First-principles data

Q: What does GGA-PBEsol give for interphase-boundary diffusion of Si along coincidence-matched Cu(111)/N-terminated WC-prototype TaN(0001) (matched at 4:3 surface cells, rotated by 30°, TaN strained by -0.6% and -0.6%) (remark: the same calculation in r2SCAN missed its lab check; an idealized interface)?
A: The Si–V pair migration energy along [-101] (Cu sites) is 0.90 eV and the Si–V pair migration energy along [1-21] (Cu sites) is 0.90 eV.